Calculated properties

Crystal & System & Functional & Remark & Result \\
\hline
GaSb–In₀.₂₅Al₀.₇₅As₀.₆₈₇₅Sb₀.₃₁₂₅ heterointerface, strained to GaSb (110) & - & HSE06+SOC & - & barrier height for electrons going from GaSb to In₀.₂₅Al₀.₇₅As₀.₆₈₇₅Sb₀.₃₁₂₅ -0.156 eV; barrier height for holes going from GaSb to In₀.₂₅Al₀.₇₅As₀.₆₈₇₅Sb₀.₃₁₂₅ 0.573 eV; calculated E_g(GaSb) 0.593 eV; calculated E_g(In₀.₂₅Al₀.₇₅As₀.₆₈₇₅Sb₀.₃₁₂₅) 1.011 eV \\
AgGaSe₂(110) covered by KNdTe₂(10-14) & - & r2SCAN+rVV10 & - & separation work 0.44 J/m^2; minimum atom–atom distance between film and substrate 2.63 Å; interfacial dipole -0.70 eV \\
InP(100)/ZnSe(100) interface, coincidence cell 2 & - & HSE06 & - & barrier height for holes going from InP to ZnSe 0.11 eV \\
film of TiAl(101) on La₂SiO₅(−101) (X1 oxyorthosilicate structure) & - & r2SCAN+rVV10 & - & equilibrium interface separation d_eq 1.51 Å \\
Bi-doped MoSi₂(110)/Si(111) interface (Bi on Si site) & 1.95×10¹⁴ cm⁻² & r²SCAN & the contact is strongly strained; a lone dopant may differ; an idealized interface; this method failed its lab check & relative energy when substituting for Si in the bulk-like region of Si (main interface site = 0) 1.05 eV; E(Si site, 6th atomic layer of Si) − E(main interface site) 0.99 eV; site energy when replacing a host atom in the third silicon atomic layer, with the main interface site taken as zero 0.87 eV; energy change on moving the impurity from the main interface site to a substitutional site in the first silicon atomic layer 0.39 eV; energy with respect to the main interfacial site when replacing silicon in the first atomic layer of MoSi₂ 0.00 eV; energy for Si-site substitution in the MoSi₂ interior with respect to the main interfacial site 3.95 eV \\
Nb on O-terminated diamond(001) & - & r2SCAN with HSE06 band edges & this method failed its lab check & Schottky barrier Φ_n 3.47 eV; Schottky barrier Φ_p 1.82 eV \\
Mg₂Si(110)/Dy₂O₃(110) interface & - & r2SCAN+rVV10 with HSE06 band edges & 4f levels left out & barrier height for holes going from Mg₂Si to Dy₂O₃ 4.09 eV; barrier height for electrons going from Dy₂O₃ to Mg₂Si -0.86 eV \\
RuB2 on Si(001) & - & r²SCAN & - & interfacial energy σ 1.13 J/m^2 \\
I4/mmm Mn2Au(103) on P-3m1 PtSe2(0001) & - & r2SCAN+rVV10 & - & separation work 1.31 J/m^2; minimum atom–atom distance between film and substrate 2.46 Å; Φ(Mn₂Au) − Φ(PtSe₂) -0.45 eV \\
TiSe₂/single-layer SnSe₂ contact & - & r2SCAN+rVV10 with HSE06 band edges & this method failed a lab check: a barrier's change between two contacts, against spectra & Schottky barrier Φ_n 0.364 eV; Schottky barrier Φ_p 1.071 eV \\
Mg₀.₁₂₅Cd₀.₈₇₅Se–ZnTe heterointerface, strained to ZnTe (110) & - & HSE06+SOC & - & barrier height for electrons going from Mg0.125Cd0.875Se to ZnTe 1.240 eV; barrier height for holes going from Mg0.125Cd0.875Se to ZnTe -0.866 eV; calculated E_g(Mg0.125Cd0.875Se) 1.615 eV; calculated E_g(ZnTe) 1.989 eV \\
TaS₂/single-layer α-In₂Se₃ (octahedral In down) contact & - & r2SCAN+rVV10 & - & unrelaxed interfacial cleavage energy 0.252 J/m^2; interfacial separation d_int 3.332 Å; WF of the contact 6.134 eV; sheet-induced vacuum level shift -1.464 eV \\
PtTe₂ on a c-BN(110) substrate & - & r2SCAN with HSE06 band edges & this method failed its lab check & Schottky barrier Φ_n 2.30 eV; Schottky barrier Φ_p 3.48 eV \\
BaSnF₆(10-10)/polar orthorhombic ZrO₂(100) interface & - & r2SCAN+rVV10 with HSE06 band edges & - & barrier height for holes going from BaSnF₆ to ZrO₂ -3.04 eV; barrier height for electrons going from ZrO₂ to BaSnF₆ -0.79 eV \\
BaGe₀.₅Hf₀.₅O₃–KNbO₃ heterointerface, strained to KNbO₃ (001) & - & a dielectric-dependent hybrid+SOC & - & barrier height for holes going from BaGe0.5Hf0.5O3 to KNbO3 -0.273 eV; calculated E_g(BaGe0.5Hf0.5O3) 6.464 eV; calculated E_g(KNbO₃) 2.889 eV \\
germanium substituted for aluminum or gallium at the interface between Al₀.₅Ga₀.₅As and the GaAs(001) substrate & 1.56×10¹⁴ cm⁻² & HSE06 & - & interfacial segregation energy relative to bulk GaAs -0.04 eV; interfacial segregation energy relative to bulk Al₀.₅Ga₀.₅As 0.02 eV; partition energy E_part (in Al₀.₅Ga₀.₅As − in GaAs) -0.06 eV \\
ZrNi2Si2 on GaSb(110) & - & r²SCAN & - & interfacial energy σ 1.10 J/m^2 \\
Pb(111) on Nb2O5(111) (B-type pentoxide structure) & - & r2SCAN+rVV10 & - & equilibrium interface separation d_eq 2.41 Å \\
C2/m Ga4GeO8(001) on Imma Zn2SnO4(001) [spinel (100)] & - & r2SCAN+rVV10 & - & separation work 1.58 J/m^2; minimum atom–atom distance between film and substrate 1.93 Å \\
InBO₃(10-14)/cubic C(100) interface & - & r2SCAN+rVV10 with HSE06 band edges & - & barrier height for holes going from InBO₃ to C -2.34 eV; barrier height for electrons going from C to InBO₃ -2.88 eV \\
Nb₄O₅(101) covered by LiZn(100) & - & r2SCAN+rVV10 & - & separation work 1.80 J/m^2; minimum atom–atom distance between film and substrate 1.84 Å; Φ(LiZn) − Φ(Nb₄O₅) -0.85 eV \\
NiSb on an O-terminated diamond(111) substrate & - & r2SCAN with HSE06 band edges & this method failed its lab check & Schottky barrier Φ_n 4.21 eV; Schottky barrier Φ_p 1.08 eV \\
R-3m KSmS2(10-14) on Cmc21 BaZnF4(010) & - & r2SCAN+rVV10 & - & separation work 0.74 J/m^2; minimum atom–atom distance between film and substrate 2.35 Å; interfacial dipole 0.43 eV \\
Al₀.₆₂₅In₀.₃₇₅P–Ga₀.₈₇₅Al₀.₁₂₅As heterointerface, strained to GaAs (001) & - & HSE06+SOC & - & barrier height for electrons going from Al0.625In0.375P to Ga0.875Al0.125As 0.034 eV; barrier height for holes going from Al0.625In0.375P to Ga0.875Al0.125As -0.736 eV; calculated E_g(Al0.625In0.375P) 2.141 eV; calculated E_g(Ga0.875Al0.125As) 1.439 eV \\
AlGaAs₂(100) [zincblende (110)] covered by CuAlSe₂(110) & - & r2SCAN+rVV10 & - & separation work 1.53 J/m^2; d_min across the interface 2.34 Å; interfacial dipole 0.09 eV \\
Ru(10-10) covered by tetragonal BaTiO₃(210) (distorted by relaxation) & - & r2SCAN+rVV10 & an idealized interface; this method failed its lab check & inverse interfacial capacitance density in the optical limit -0.6 m²/F; clamped-ion EOT penalty -0.2 Å \\
HfGe on InP(001) & - & r2SCAN with HSE06 band edges & this method failed its lab check & Schottky barrier Φ_n 0.26 eV; Schottky barrier Φ_p 1.07 eV \\
Pnnm In4Se3(010) on I41/amd Mg2NF(001) & - & r2SCAN+rVV10 & - & separation work 0.42 J/m^2; minimum atom–atom distance between film and substrate 2.42 Å; interfacial dipole 1.55 eV \\
Cr₃Ga on an In₂AsP(001) substrate & - & r2SCAN with HSE06 band edges & this method failed its lab check & Schottky barrier Φ_n -0.07 eV; Schottky barrier Φ_p 0.82 eV \\
Pt(111) on SiO2(0001) (quartz structure) & - & r2SCAN+rVV10 & this method failed a lab check: a work of adhesion's change between two substrates & ideal work of separation (W_sep) 0.40 J/m^2; adhesion energy W_ad (capped at twice the metal's surface energy) 0.40 J/m^2; θ_c 144 degrees \\
film of Zr(0001) on BaO-ended BaSnO₃(001) (cubic perovskite structure) & - & r2SCAN+rVV10 & this method failed its lab check & ideal work of separation (W_sep) 1.47 J/m^2; adhesion energy W_ad (capped at twice the metal's surface energy) 1.47 J/m^2; θ_c 104 degrees \\
single-layer WSe₂ with an a-Al₀.₇Ga₀.₃O₁.₅ overlayer & - & dielectric-dependent PBE0 & a learned potential made the glass; this method failed its lab check & calculated forbidden gap width of the dielectric 6.208 eV \\